- the aqueous cleavage of the Si-N bond of Si(OH)3-NH2 (a cluster model of silicon nitride) by HF with acetic acid, 3 further explicit waters, etchant at 1 mol/L, its parts already together, associative path: ωB97M-V/SMD//B3LYP-D4 (remark: this method missed its lab check) ΔG(separated reactants → reactant complex) at 25 °C -9.9 kJ/mol, free energy of the Si–F bond-forming transition state TS1 relative to the isolated reactants at 25 °C 1.8 kJ/mol, ΔG of the adduct intermediate with respect to the separate reactants at 25 °C -47.4 kJ/mol, G(TS2) − G(separated reactants) for the Si–N bond-breaking step at 25 °C -33.8 kJ/mol, relative Gibbs energy of the post-reaction complex (25 °C, separated reactants as zero) -77.3 kJ/mol
- cleavage of the Si–O bond by H3PO4 in water for the Si(OH)F2-OSiH3 cluster model of SiO2, 3 further explicit waters, etchant at 1 mol/L, associative path: DLPNO-CCSD(T)/CBS//B3LYP-D4 plus ωB97M-V/SMD solvation (remark: this method missed its lab check) ΔG(separated reactants → reactant complex) at 25 °C 15.6 kJ/mol, free energy of the Si–O bond-forming transition state TS1 relative to the isolated reactants at 25 °C 44.6 kJ/mol, ΔG of the first intermediate (adduct) vs. separated reactants at 25 °C 40.6 kJ/mol, ΔG(IM2) relative to isolated reactants (adduct, T = 25 °C) 58.3 kJ/mol, TS3 free energy vs. free reactants (Si-O bond rupture, 25 °C) 58.6 kJ/mol, relative Gibbs energy of the post-reaction complex (25 °C, separated reactants as zero) 54.9 kJ/mol
- Si-H cleavage by OH⁻(aq) in SiH(SiH3)2-H (cluster model for Si), 3 further explicit waters, etchant at 1 mol/L, associative path: DLPNO-CCSD(T)/CBS//B3LYP-D4 plus ωB97M-V/SMD solvation (remark: this method missed its lab check) ΔG(separated reactants → reactant complex) at 25 °C 32.3 kJ/mol, free energy of the Si–O bond-forming transition state TS1 relative to the isolated reactants at 25 °C 51.9 kJ/mol, ΔG of the first intermediate (adduct) vs. separated reactants at 25 °C 40.9 kJ/mol, G(TS2) − G(separated reactants) for the Si–H bond-breaking step at 25 °C 76.2 kJ/mol, relative Gibbs energy ΔG of INT2 (bond cleaved, incoming group bound to the central atom, 25 °C, separated reactants as zero) 67.5 kJ/mol, relative Gibbs energy of the post-reaction complex (25 °C, separated reactants as zero) -60.4 kJ/mol
- rupture of the Si(OH)-Si backbond by OH⁻ in an aqueous medium at a dimer of Si(100) modeled as a Si9 cage with H termination, 3 further explicit waters, etchant at 1 mol/L, associative path: PBE0-D3(BJ)/SMD//B3LYP-D4 (remark: this method missed its lab check) ΔG(separated reactants → reactant complex) at 25 °C -19.6 kJ/mol, free energy of TS1 (Si–O formation with H transfer) relative to the isolated reactants at 25 °C 40.2 kJ/mol, ΔG of the first intermediate (adduct) vs. separated reactants at 25 °C 10.4 kJ/mol, G(TS2) − G(separated reactants) for the Si–Si bond-breaking step at 25 °C 15.1 kJ/mol, relative Gibbs energy ΔG of INT2 (bond cleaved, incoming group bound to the central atom, 25 °C, separated reactants as zero) -7.1 kJ/mol, relative Gibbs energy of the third transition state (hydrogen transfer, 25 °C, separated reactants = 0) 1.3 kJ/mol
- the aqueous cleavage of the Si-O bond of Si(OH)3-OSiH3 (a cluster model of SiO2) by HF2⁻, 2 further explicit waters, etchant at 1 mol/L, associative path: r2SCAN-D4/SMD//B3LYP-D4 (remark: this method missed its lab check) ΔG(separated reactants → reactant complex) at 25 °C -6.3 kJ/mol, free energy of the Si–F bond-forming transition state TS1 relative to the isolated reactants at 25 °C 40.4 kJ/mol, ΔG of the first intermediate (adduct) vs. separated reactants at 25 °C 22.8 kJ/mol, relative free energy of the second transition structure (H transfer) at 25 °C, with the sum of the isolated reactants set to zero 29.4 kJ/mol, ΔG(IM2) relative to isolated reactants (adduct, T = 25 °C) 29.2 kJ/mol, TS3 free energy vs. free reactants (Si-O bond rupture, 25 °C) 36.8 kJ/mol
- the aqueous cleavage of the Si-N bond of Si(OH)3-NHCH3 (a cluster model of SiCN) by OH⁻, 3 further explicit waters, etchant at 1 mol/L, associative path: DLPNO-CCSD(T)/CBS//B3LYP-D4 plus ωB97M-V/SMD solvation (remark: this method missed its lab check) ΔG(separated reactants → reactant complex) at 25 °C -3.8 kJ/mol, free energy of TS1 (Si–O formation with H transfer) relative to the isolated reactants at 25 °C 45.7 kJ/mol, ΔG of the first intermediate (adduct) vs. separated reactants at 25 °C 21.4 kJ/mol, relative free energy of the second transition structure (H transfer) at 25 °C, with the sum of the isolated reactants set to zero 28.7 kJ/mol, ΔG(IM2) relative to isolated reactants (adduct, T = 25 °C) 3.5 kJ/mol, relative free energy ΔG of the adduct INT3 at 25 °C with the separated reactants as reference -14.7 kJ/mol
- Si-C cleavage by OH⁻(aq) in Si(OH)3-CH2SiH3 (cluster model for SiC or SiCO), 2 further explicit waters, etchant at 1 mol/L, associative path: PBE0-D3(BJ)/SMD//B3LYP-D4 (remark: this method missed its lab check) ΔG(separated reactants → reactant complex) at 25 °C -19.4 kJ/mol, free energy of the Si–O bond-forming transition state TS1 relative to the isolated reactants at 25 °C 42.4 kJ/mol, ΔG of the adduct intermediate with respect to the separate reactants at 25 °C 25.6 kJ/mol, ΔG(isolated reactants → transition state 2) for Si–C cleavage accompanied by H transfer at 25 °C 82.2 kJ/mol, relative Gibbs energy of the post-reaction complex (25 °C, separated reactants as zero) -85.4 kJ/mol
- Si-Si scission by HCl(aq) (Si model cluster: Si(OH)3-SiH3), 3 further explicit waters, etchant at 1 mol/L, its parts already together, direct path with no adduct: PBE0-D3(BJ)/SMD//B3LYP-D4 (remark: this method missed its lab check) ΔG(separated reactants → reactant complex) at 25 °C 10.5 kJ/mol, ΔG_TS vs. isolated reactants (Si–Cl formation + Si–Si scission + 2 H transfers, T = 25 °C) 122.3 kJ/mol, relative Gibbs energy of the post-reaction complex (25 °C, separated reactants as zero) -52.3 kJ/mol
- aqueous cleavage of the Si-H bond of Si(SiH3)3-H (a cluster model of silicon) by HF2⁻ with NH4⁺, 3 further explicit waters, etchant at 1 mol/L, its parts already together, associative path: ωB97M-V/C-PCM//B3LYP-D4 (remark: this method missed its lab check) ΔG(separated reactants → reactant complex) at 25 °C 33.8 kJ/mol, free energy of the Si–F bond-forming transition state TS1 relative to the isolated reactants at 25 °C 85.4 kJ/mol, ΔG of the adduct intermediate with respect to the separate reactants at 25 °C 79.1 kJ/mol, ΔG‡ of TS2 (Si–H scission with H transfer, 25 °C) measured from the separated reactants 94.4 kJ/mol, relative Gibbs energy of the post-reaction complex (25 °C, separated reactants as zero) -25.4 kJ/mol
- the aqueous cleavage of the Si-O bond of Si(OH)2F-OSiH3 (a cluster model of SiO2) by water (helped by HF), 3 further explicit waters, etchant at 1 mol/L, associative path: PBE0-D3(BJ)/SMD//B3LYP-D4 (remark: this method missed its lab check) ΔG(separated reactants → reactant complex) at 25 °C 14.1 kJ/mol, free energy of TS1 (Si–O formation with H transfer) relative to the isolated reactants at 25 °C 66.7 kJ/mol, ΔG of the first intermediate (adduct) vs. separated reactants at 25 °C 57.8 kJ/mol, ΔG(IM2) relative to isolated reactants (adduct, T = 25 °C) 58.0 kJ/mol, TS3 free energy vs. free reactants (Si-O bond rupture, 25 °C) 60.7 kJ/mol, relative Gibbs energy of the post-reaction complex (25 °C, separated reactants as zero) 25.2 kJ/mol
- Si-Si scission by HF(aq) (Si model cluster: Si(OH)3-SiH3), 6 further explicit waters, etchant at 1 mol/L, associative path: LC-ωPBE-D3(BJ)/SMD//B3LYP-D4 (remark: this method missed its lab check) ΔG(separated reactants → reactant complex) at 25 °C 19.8 kJ/mol, free energy of the Si–F bond-forming transition state TS1 relative to the isolated reactants at 25 °C 61.9 kJ/mol, ΔG of the adduct intermediate with respect to the separate reactants at 25 °C 55.0 kJ/mol, ΔG(TS2) vs. separated reactants (Si-Si breaks, H transfer, 25 °C) 93.1 kJ/mol, relative Gibbs energy of the post-reaction complex (25 °C, separated reactants as zero) -97.8 kJ/mol
- aqueous cleavage of the Si-O bond of Si(CH3)3-OSi(OH)3 (a cluster model of a silylated oxide or low-k film) by water (helped by H2SO4), 3 further explicit waters, etchant at 1 mol/L, its parts already together, direct path with no adduct: ωB97M-V/C-PCM//B3LYP-D4 (remark: this method missed its lab check) ΔG(separated reactants → reactant complex) at 25 °C 8.5 kJ/mol, Gibbs energy of the transition state relative to the separated reactants (Si-O forms, Si-O breaks and H transfer, 25 °C) 78.1 kJ/mol, relative Gibbs energy of the post-reaction complex (25 °C, separated reactants as zero) 33.4 kJ/mol
- water attack on Ge(SiH3)3–H (molecular model of SiGe) with Ge–H bond scission in the aqueous phase, 3 further explicit waters, in pure water, direct path with no adduct: ωB97M-V/SMD//B3LYP-D4 (remark: this method missed its lab check) ΔG(separated reactants → reactant complex) at 25 °C 19.8 kJ/mol, ΔG‡ vs. separated reactants (Ge–O formation, Ge–H cleavage, H transfer, 25 °C) 196.5 kJ/mol, relative Gibbs energy of the post-reaction complex (25 °C, separated reactants as zero) 34.7 kJ/mol
- the aqueous cleavage of the Si-O bond of SiH2(OSiH3)-OSiH3 (a cluster model of hydrogen silsesquioxane) by water, 3 further explicit waters, in pure water, associative path: r2SCAN-D4/SMD//B3LYP-D4 (remark: this method missed its lab check) ΔG(separated reactants → reactant complex) at 25 °C 24.4 kJ/mol, ΔG of the first intermediate (adduct) vs. separated reactants at 25 °C 44.4 kJ/mol, relative free energy of the second transition structure (H transfer) at 25 °C, with the sum of the isolated reactants set to zero 62.1 kJ/mol, ΔG(IM2) relative to isolated reactants (adduct, T = 25 °C) 62.3 kJ/mol, relative Gibbs energy of the post-reaction complex (25 °C, separated reactants as zero) 25.4 kJ/mol
- the aqueous cleavage of the Si-C bond of SiF3-CH3 (a cluster model of a low-k organosilicate) by water (helped by NH3), 3 further explicit waters, etchant at 1 mol/L, associative path: ωB97M-V/C-PCM//B3LYP-D4 (remark: this method missed its lab check) ΔG(separated reactants → reactant complex) at 25 °C 36.8 kJ/mol, free energy of TS1 (Si–O formation with H transfer) relative to the isolated reactants at 25 °C 36.5 kJ/mol, ΔG of the adduct intermediate with respect to the separate reactants at 25 °C -5.8 kJ/mol, Gibbs energy of the second transition state relative to the separated reactants (Si-O forms, Si-C breaks and H transfer, 25 °C) 133.7 kJ/mol, relative Gibbs energy of the post-reaction complex (25 °C, separated reactants as zero) -115.8 kJ/mol
- the aqueous cleavage of the Si-F bond of SiH2(SiH3)-F (a cluster model of silicon after a halogen's etch) by water (helped by HF), 3 further explicit waters, etchant at 1 mol/L, associative path: PBE0-D3(BJ)/SMD//B3LYP-D4 (remark: this method missed its lab check) ΔG(separated reactants → reactant complex) at 25 °C 28.5 kJ/mol, ΔG of the adduct intermediate with respect to the separate reactants at 25 °C 33.2 kJ/mol, free energy of the second transition state (Si–F bond breaking and 2 hydrogen transfers) with respect to the isolated reactants at 25 °C 59.0 kJ/mol, relative Gibbs energy of the post-reaction complex (25 °C, separated reactants as zero) 34.7 kJ/mol
- the aqueous oxidation of the Si-Sn bond of SiF3-SnH3 (a cluster model of SiGeSn) by HO2⁻, 3 further explicit waters, etchant at 1 mol/L, multistep oxidation: PBE0-D3(BJ)/SMD//B3LYP-D4 (remark: this method missed its lab check) ΔG(separated reactants → reactant complex) at 25 °C 23.7 kJ/mol, free energy of TS1 (Si–O formation with H transfer) relative to the isolated reactants at 25 °C 25.9 kJ/mol, ΔG of the first intermediate (adduct) vs. separated reactants at 25 °C -53.7 kJ/mol, G(TS2) − G(separated reactants) for the Si–Sn bond-breaking step at 25 °C -34.1 kJ/mol, relative Gibbs energy ΔG of INT2 (bond cleaved, incoming group bound to the central atom, 25 °C, separated reactants as zero) -61.5 kJ/mol, free energy of the third intermediate, with the bond cleaved and a new group attached to the centre, with respect to the isolated reactants at 25 °C -43.6 kJ/mol
- Si-Si scission by HF(aq) (Si model cluster: SiH2(OH)-Si(OH)3), 3 further explicit waters, etchant at 1 mol/L, associative path: PBE0-D3(BJ)/SMD//B3LYP-D4 (remark: this method missed its lab check) ΔG(separated reactants → reactant complex) at 25 °C 5.9 kJ/mol, ΔG_TS1 vs. isolated reactants (Si–F bond making plus 2 H transfers, T = 25 °C) 71.9 kJ/mol, ΔG of the first intermediate (adduct) vs. separated reactants at 25 °C 47.9 kJ/mol, G(TS2) − G(separated reactants) for the Si–Si bond-breaking step at 25 °C 89.7 kJ/mol, relative Gibbs energy ΔG of INT2 (bond cleaved, incoming group bound to the central atom, 25 °C, separated reactants as zero) 73.6 kJ/mol, relative Gibbs energy of the post-reaction complex (25 °C, separated reactants as zero) -106.1 kJ/mol
- HF-aided reaction of Si(OH)3-N(SiH3)2 (SiN cluster model) with liquid water to break the Si-N bond, 3 further explicit waters, etchant at 1 mol/L, associative path: r2SCAN-D4/SMD//B3LYP-D4 (remark: this method missed its lab check) ΔG(separated reactants → reactant complex) at 25 °C 12.3 kJ/mol, free energy of the Si–O bond-forming transition state TS1 relative to the isolated reactants at 25 °C 77.3 kJ/mol, ΔG of the adduct intermediate with respect to the separate reactants at 25 °C 53.4 kJ/mol, relative Gibbs energy of the post-reaction complex (25 °C, separated reactants as zero) -9.0 kJ/mol
- aqueous cleavage of the Si-C bond of Si(OH)3-C2H5 (a cluster model of a low-k film, as made or after a plasma) by F⁻, 3 further explicit waters, etchant at 1 mol/L, associative path: r2SCAN-D4/SMD//B3LYP-D4 (remark: this method missed its lab check) ΔG(separated reactants → reactant complex) at 25 °C 8.8 kJ/mol, free energy of the Si–F bond-forming transition state TS1 relative to the isolated reactants at 25 °C 56.3 kJ/mol, ΔG of the adduct intermediate with respect to the separate reactants at 25 °C 48.8 kJ/mol, ΔG(isolated reactants → transition state 2) for Si–C cleavage accompanied by H transfer at 25 °C 154.0 kJ/mol, relative Gibbs energy of the post-reaction complex (25 °C, separated reactants as zero) -76.5 kJ/mol
- the aqueous cleavage of the Al-O bond of [Al(OH)3-OSi(OH)3]⁻ (a cluster model of a silicate of Al) by acid hydrolysis with H3O⁺, 3 further explicit waters, etchant at 1 mol/L, hydrolysis: ωB97M-V/SMD//B3LYP-D4 (remark: this method missed its lab check; includes the metal's uptake of water; the metal may hold too few waters; forms with a further bridge, which can be much lower, were left out) ΔG(separated reactants → reactant complex) at 25 °C -21.0 kJ/mol, ΔG‡ (Al–O cleavage, 25 °C, vs. separated reactants) 22.1 kJ/mol, relative Gibbs energy of the post-reaction complex (25 °C, separated reactants as zero) 2.8 kJ/mol
- the aqueous cleavage of the Ga-As bond of Ga(OH)2(H2O)-AsH2 (a cluster model of GaAs) by OH⁻, 6 further explicit waters, etchant at 1 mol/L, hydrolysis: ωB97M-V/SMD//B3LYP-D4 (remark: this method missed its lab check; includes the metal's uptake of water; the metal may hold too few waters) ΔG(separated reactants → reactant complex) at 25 °C -54.8 kJ/mol, Gibbs energy of the intermediate relative to the separated reactants (with the bond broken and no new group other than water on the metal, 25 °C) 19.9 kJ/mol, relative free energy of the second transition structure (H transfer) at 25 °C, with the sum of the isolated reactants set to zero 21.4 kJ/mol, relative Gibbs energy of the post-reaction complex (25 °C, separated reactants as zero) -51.4 kJ/mol
- wet-etch step in which aqueous HF2⁻ breaks the B-O bond of the B2O3 cluster model B(OH)2-OB(OH)2, 3 further explicit waters, etchant at 1 mol/L, associative path: LC-ωPBE-D3(BJ)/SMD//B3LYP-D4 (remark: this method missed its lab check) ΔG(separated reactants → reactant complex) at 25 °C 13.0 kJ/mol, free energy of TS1 (B–F formation with H transfer) relative to the isolated reactants at 25 °C 52.4 kJ/mol, ΔG of the adduct intermediate with respect to the separate reactants at 25 °C 14.3 kJ/mol, ΔG(TS2, B–O cleavage + H transfer) vs. separated reactants at 25 °C 49.0 kJ/mol, relative Gibbs energy of the post-reaction complex (25 °C, separated reactants as zero) -2.9 kJ/mol
- aqueous cleavage of the Sn-O bond of Sn(CH3)(OH)2-OSn(OH)2CH3 (a cluster model of a tin-oxo resist) by HF2⁻ with NH4⁺, 3 further explicit waters, etchant at 1 mol/L, its parts already together, a path on which the metal first binds the new group: LC-ωPBE-D3(BJ)/SMD//B3LYP-D4 (remark: this method missed its lab check; includes the metal's uptake of water; the metal may hold too few waters; forms with a further bridge, which can be much lower, were left out) ΔG(separated reactants → reactant complex) at 25 °C -5.7 kJ/mol, free energy of the Sn–F bond-forming transition state TS1 relative to the isolated reactants at 25 °C 3.4 kJ/mol, relative Gibbs energy of intermediate 1 (bond intact, new group other than H2O on the metal center, 25 °C, separated reactants = 0) -37.5 kJ/mol, Gibbs energy of the Sn–F bond-forming transition state (TS2) at 25 °C measured from the reactants at infinite separation 4.3 kJ/mol, G_rel of intermediate 2 after coordination of a new non-water ligand to the metal and before bond cleavage (25 °C, reference: separated reactants) -31.7 kJ/mol, Gibbs free energy of TS3 (2 H transfers) relative to the separated reactants at 25 °C -5.9 kJ/mol